We ran r2SCAN+SOC on the (100) surface of Sc5SeS5 (C2/m) (10.9 Å film) and found that its vacuum work function is 3.40 eV.

We ran DFT (LDA) on the (1 0 1) TiZn surface (P4/mmm) (slab thickness = 18.0 Å) and found that its vacuum work function is 4.57 eV.

When the (1 0 0) CuAl$_8$ surface (I4/mmm) (slab thickness = 8.4 Å) is calculated with DFT-HSE06, the vacuum work function is 3.78 eV.

We ran DFT (LDA) on the (100) surface of BaCaSb (P4/nmm) (7.4 Å film) and found that its vacuum work function is 2.89 eV.

When the (1 0 1) Ta$_3$Mo surface (P4/nmm) (slab thickness = 9.4 Å) is calculated with r2SCAN+SOC, the vacuum work function is 3.71 eV.

When the (100) surface of Sb4SeTe5 (Imm2) (8.7 Å film) is calculated with r2SCAN+D4, the vacuum work function is 4.20 eV.

When the (110) surface of Pt3AuZn4 (P4/mmm) (8.1 Å film) is calculated with DFT-HSE06, the vacuum work function is 4.70 eV.

When the (1 0 0) ordered Ba$_{0.5}$Sr$_{0.5}$Au$_2$ surface (Immm) (slab thickness = 7.1 Å) is calculated with DFT-r2SCAN, the vacuum work function is 3.20 eV.

When the (0 1 0) SrPt$_2$InSb surface (P2$_1$/m) (slab thickness = 6.8 Å) is calculated with DFT-r2SCAN, the vacuum work function is 3.82 eV.

We ran DFT-r2SCAN on a neutral Ir-on-Ni antisite defect in a sheet of IrNi$_3$Se$_8$ (36 atoms per supercell) and found that its vacuum work function is 5.50 eV.

We ran DFT-r2SCAN on a slab model of the (001) surface of Ti$_2$As (~14 Å thick, outermost Ti replaced by Zr) and found that its vacuum work function is 3.40 eV.

We ran rVV10 on a sheet of PtPd2Te3Se3 (R3) (3 layers) (remark: doubtful) and found that its vacuum work function is 4.69 eV.